First-principles data

DFT (PBEsol) run on Cd5S3SeTe in R3m, no. 160, iodine at the tellurium position, 1/4 substitution finished: lattice constant a = 4.251 Å, lattice constant c = 52.55 Å, mean distance from the doped site to its 4 nearest neighbours = 2.973 Å, change in volume per atom = 1.152 %
rev-vdW-DF2 run on WTaTe4 in P-6m2 finished: lattice constant a = 3.605 Å, lattice constant c = 13.97 Å
DFT (PBEsol) run on TiO2 in Pnma, no. 62 finished: lattice constant a = 5.916 Å, lattice constant b = 3.721 Å, lattice constant c = 8.999 Å, density = 2.678 g/cm³, mean distance to the nearest neighbour = 1.823 Å, shortest distance between two atoms = 1.768 Å; vs measured: TiO2 (rutile, P42/mnm): density 4.26 g/cm³ (white pigment)
DFT (PBEsol) run on B1 CsH finished: lattice constant a = 6.259 Å; vs measured: a = 6.376 Å (rock salt, X-ray diffraction)
DFT (PBEsol) run on TiZrPb2O6 in Amm2, no. 38, nitrogen at the oxygen position (next to 2 Zr), x_N = 16.7% finished: lattice constant a = 7.890 Å, lattice constant b = 5.806 Å, lattice constant c = 6.040 Å, mean distance from the doped site to its 2 nearest neighbours = 2.134 Å, change in volume per atom = 1.766 %
DFT (PBEsol) run on Al2GaBSb4 in P3m1, no. 156 finished: lattice constant a = 4.168 Å, lattice constant c = 13.94 Å
DFT (PBE) run on Ga4P2AsSb in P3m1, no. 156, selenium at the antimony position, 1/4 substitution finished: lattice constant a = 4.050 Å, lattice constant c = 13.30 Å, mean distance from the doped site to its 4 nearest neighbours = 2.606 Å, change in volume per atom = -0.467 %
DFT (PBEsol) run on Al4ScYN6 in Cm, no. 8, carbon at the nitrogen position (site 2 of 4), 1/18 substitution finished: lattice constant a = 5.728 Å, lattice constant b = 9.967 Å, lattice constant c = 5.066 Å, mean distance from the doped site to its 4 nearest neighbours = 2.026 Å, change in volume per atom = 0.855 %